Simulation summary

| Formula | Case | Method | Remark | Energy of the most strongly bound state found relative to the separated reactants [eV] | Energy change from the most tightly bound state found to the separated products [eV] |
|---|---|---|---|---|---|
| InF3(01-12) surface | ligand transfer F* + BBr3 → Br* + BFBr2, which hands Br to a top In atom (originally bonded to 6 F), 1.17 nm² cell | ωB97M-V//r2SCAN+rVV10 | not checked against measurements | -2.65 | 1.43 |